Simulation summary

Ir$_{2}$Ni [#164], on the lattice of RuIr2
functional: DFT-LDA
total magnetic moment per atom: 0.00 Bohr magnetons per atom

CoSi2 [P4/mmm]
functional: PET-OMat-S (machine-learned potential)
softest optical mode frequency at q = 0 (negative if unstable): 193.9 cm⁻¹

Bi$_{2}$Ca$_{3}$Ba$_{3}$SbH$_{3}$ [#155], at 2 GPa
functional: HSE03
volume per atom: 27.6 Å3/atom

ordered Hg$_{0.5}$Zn$_{0.5}$SnSb$_{2}$ [#82], +1.5% shear strain between [110] and [001]
functional: r²SCAN
remark: without LO-TO splitting
highest-frequency Γ mode without LO–TO splitting: 187 cm⁻¹

Heusler InPd$_{2}$Gd, +2% biaxial strain in the (001) plane, other dimensions held
functional: HSE
total magnetic moment per atom: 1.82 Bohr magnetons per atom

Sn$_{2}$PtFeNb$_{2}$ [#122], +3% biaxial strain in the (100) plane
functional: r²SCAN
volume per atom: 19.6 Å3/atom

Tl$_{2}$LaAcSeS$_{3}$ [#6]
functional: optB86b-vdW
remark: doubtful: it includes the strain energy of another functional's geometry
mixing energy relative to AcLaTl$_{2}$Se$_{4}$ and AcLaTl$_{2}$S$_{4}$ in the P2/m structure: -0.128 meV per atom

Ni$_{3}$Ca$_{2}$P$_{4}$ [#115]
functional: HSE
electronic density of states near the Fermi level (within about 0.2 eV): 0.326 states/eV per atom

TiTeSe$_{2}$S$_{2}$ [#2], +2.4% biaxial strain in the (100) plane
functional: HSE03
calculated smallest valence-to-conduction band gap at the same k-point: 0.552 eV

Zn$_{5}$PbS$_{4}$Te$_{2}$ [#8]
functional: GGA-PBEsol
θ$_{D}$^el: 184.0 K

rhombohedral BiAlO3 [R3c]
functional: HSE06+BSE
index of refraction at 589 nm (excitons included): 2.582

GaIn$_{3}$NAs$_{3}$ [#156]
functional: optB88-vdW
heat of formation: -0.10 eV atom⁻¹